Calculations on Ge1 P1 Sr1 (space group P4/nmm) with r2SCAN+rVV10 yield an abs(C_Q) for Ge of 89.9 MHz, a position of the highest-frequency peak in the germanium NQR spectrum of 15.0 MHz, a P-site V_zz of 5.20 ×10²¹ V/m² and an asymmetry parameter η of the P EFG tensor of 0.00.
Calculations on Al16 Ca6 Ir7 (space group Fm3̄m) with r²SCAN yield an unscreened free-carrier plasma energy ħω_p of 2.33 eV, a lowest plasmon energy of 16.73 eV, a plasmonic figure of merit −ε′/ε″ at 633 nm of 0.26, a solar absorptance at zero transmittance of 46 %, a visible light transmittance of a 10 nm film of 39 % and an average imaginary part of the interband relative permittivity (800–2500 nm) of 35.
With r²SCAN, we obtain for In2 Mg3 Sc3 (space group Amm2) a Drude plasma energy ħΩ_p of 2.14 eV, a v_F,rms of 3.09 ×10⁵ m/s, a product of resistivity and mean free path of 36.2 ×10⁻¹⁶ Ω m², an ω_p,min of 1.31 eV, a largest intraband plasma frequency of 2.68 eV and a ρ × λ (best axis) of 27.0 ×10⁻¹⁶ Ω m².
With r²SCAN, we obtain for Sb3 Sc6 Se2 Te1 (space group C2/m) an average imaginary part of the interband relative permittivity (800–2500 nm) of 6.5.
Calculations on Br6 Cu1 Rb2 Rh1 (space group P3̄m1) with r2SCAN+rVV10 yield an energy offset between the first and second valence bands of 0.00 eV.
With r2SCAN+U, we obtain for In1 Mn2 O5 (space group Cmcm) a calculated bandgap of 0.00 eV.
With r2SCAN+U, we obtain for Mn3TiO6 (space group P1) a calculated bandgap of 0.36 eV.
Calculations on HgF2 (space group Fm-3m) with r²SCAN yield an average Bader charge of Hg of 1.38 e and an average Bader charge of F of -0.69 e.
With r²SCAN, we obtain for Co3 Fe1 Hf4 (space group I4/mmm) a Hf-site V_zz of 0.93 ×10²¹ V/m², an asymmetry parameter η of the Hf EFG tensor of 0.84, an abs(C_Q) for Hf of 75.9 MHz, a position of the highest-frequency peak in the hafnium NQR spectrum of 15.0 MHz, a Fe-site V_zz of -0.04 ×10²¹ V/m² and an asymmetry parameter η of the Fe EFG tensor of 0.00.
Calculations on C₁₆H₁₇NO₆ (space group P1̄) with r2SCAN+rVV10 shifted to the HSE06 gap yield a RI at 589 nm (vibration direction 20° from a) of 1.60, a 589 nm refractive index along an indicatrix axis inclined at 29° to b of 1.79 and a n(589 nm) at 49° from c of 1.82.
Calculations on Ag3 F7 Mg1 (space group C2/m) with r²SCAN yield an average Bader charge of Ag of 1.12 e, an average Bader charge of Mg of 1.79 e and an average Bader charge of F of -0.73 e.
Calculations on Sr2SnF8 (space group Cm) with r2SCAN shifted to the HSE06 gap yield a long-wavelength limit of the optical refractive index n_∞ of 1.51, an electronic dielectric constant of 2.29, a refractive index at 589 nm of 1.52, a zero-frequency electronic birefringence Δn(0) of 0.005, a Δn at 589 nm of 0.005 and an Abbe's number of 88.